DFT results

NbWS4 [#187] / PBE+D3(BJ) / ΔHf: -1.04 eV per atom